Simulation summary

monoclinic Ca2 Hf3 O8(110) slab in C2/m, monoclinic, thickness t = 5.5 Å by DFT-HSE06 -> ionization potential (IP) 6.88 eV
tetragonal Ni4 Sn6 Y1 in I-42m, tetragonal by DFT-r2SCAN -> average DOS within approximately ±0.4 eV of the Fermi level 0.516 states/eV per atom
CuGePS in R3m by DFT-PBEsol -> volume 18.4 Å³ per atom
hexagonal As1 Pd2 Te1(11-20) slab in P-6m2, hexagonal, thickness t = 7.9 Å by HSEsol -> calculated energy gap 0.00 eV
monoclinic ordered Ge0.75Si0.25 in Pm, monoclinic, Sn_Ge (site 3 of 12), site fraction 1/24 by DD-PBE0+SOC -> calculated largest gap near EF 0.439 eV, calculated energy separation between the highest filled and lowest empty states 0.439 eV
monoclinic Hg1 Pb5 Te6 in C2/m, monoclinic, neutral V_Te (site 1 of 2), cell size N_atoms = 36 by DFT-HSE06 -> calculated energy separation between the highest filled and lowest empty states 0.048 eV
rhombohedral Ca4 Pd1 Pt2 in R-3m, rhombohedral by DFT-PBEsol -> stiffness matrix element C33 87.07 GPa, stiffness matrix element C44 30.08 GPa, polycrystalline Poisson's ratio ν (Hill average) 0.306, longitudinal wave velocity of the polycrystalline aggregate 3.717 km/s, shear sound speed (polycrystalline) 1.966 km/s, ΘD (elastic) 229.4 K
Sr2RuAgO6 in R3, Cs substituting for Sr (6-fold site), 1 in 8 by DFT-HSE06 -> calculated largest gap near EF 0.371 eV, calculated energy separation between the highest filled and lowest empty states 0.371 eV, M_tot per cell 3 μ_B, maximum local spin moment 1.786 μ_B